DFT results

Task: estimate the DFT (r2SCAN) result for an atom of molybdenum in place of titanium at the coherent boundary between the (001) face of C54 TiSi2 and the O-terminated (0001) face of α-quartz SiO2 (one solute atom per 0.59 nm², matched at 1:1 surface cells, rotated by 0.1°, SiO2 strained by -2.9% and -3.4%, with a the shortest axis and c the longest) (remark: not checked against measurements; an idealized interface, with no sites tried inside the SiO2).
Answer: segregation energy from a substitutional site in bulk TiSi2 (negative if bound) (most stable site) 0.14 eV

Task: estimate the DFT (r2SCAN) result for Si-for-Ti substitutional defect at the coincidence heterointerface between C54 TiSi2(001) and N-terminated wurtzite AlN(000-1) (one antisite atom per 0.79 nm², matched at 4:9 surface cells, rotated by 0.1°, AlN strained by 2.5% and 1.9%, with a the shortest axis and c the longest) (remark: not checked against measurements; an idealized interface, with no sites tried inside the AlN).
Answer: segregation energy from a substitutional site in bulk TiSi2 (negative if bound) (most stable site) -2.97 eV

Task: estimate the RPBE result for Co_Ti at the coincidence-site interface between C54 TiSi2(001) and WC-structure TaN(0001) terminated by Ta (one solute atom per 1.38 nm², matched at 7:19 surface cells, rotated by 4.2°, TaN strained by -1.2% and -1.8%, with a the shortest axis and c the longest) (remark: not checked against measurements; an idealized interface, with no sites tried inside the TaN; may depend strongly on the coverage).
Answer: segregation energy from a substitutional site in bulk TiSi2 (negative if bound) (most stable site) -1.45 eV

Q: What does RPBE give for Co substituting for Ti at the (131) twin boundary in C54 TiSi2 (one solute atom per 0.73 nm², with a the shortest axis and c the longest) (remark: not checked against measurements)?
A: The segregation energy from a substitutional site in bulk TiSi2 (negative if bound) (most stable site) is -0.68 eV.

Task: estimate the rev-vdW-DF2 result for Ni substituting for Ti at the coincidence interface of C54 TiSi2(001) with two sheets of graphene (one solute atom per 0.59 nm², matched at 1:4 surface cells, rotated by 0.1°, graphene strained by -2.8% and -3.4%, with a the shortest axis and c the longest) (remark: not checked against measurements; an idealized interface, with no sites tried inside the graphene).
Answer: segregation energy from a substitutional site in bulk TiSi2 (negative if bound) (most stable site) -1.33 eV

Q: What does DFT (r2SCAN) give for the Ti→Ru substitution at the coincident-site-lattice interface of C54 TiSi2(001) and cubic 3C-SiC(111) (Si-terminated) (substituting for Ti 0.8 Å from the interface plane, one solute atom per 0.59 nm², matched at 3:7 surface cells, rotated by 10.7°, SiC strained by 1.6% and 1%, with a the shortest axis and c the longest) (remark: not checked against measurements; an idealized interface, with no sites tried inside the SiC)?
A: The segregation energy from a substitutional site in bulk TiSi2 (negative if bound) is 0.28 eV.

Q: What does DFT (r2SCAN) give for Sb substituting for Si at the coincidence interface of C54 TiSi2(001) with bcc Ta(110) (substituting on the most open Si site, one solute atom per 1.18 nm², matched at 6:15 surface cells, rotated by 10.7°, Ta strained by 1.6% and 0.2%, with a the shortest axis and c the longest) (remark: not checked against measurements; an idealized interface, with no sites tried inside the Ta)?
A: The segregation energy from a substitutional site in bulk TiSi2 (negative if bound) is -0.71 eV.